Simulation summary

DFT-HSE06 run on Ge2Sb4SeTe7 in Pm, iodine-for-tellurium substitution (site 2 of 7), site fraction 1/14 (remark: doubtful: it includes the strain energy of another functional's geometry) finished: substitutional energy = 0.49 eV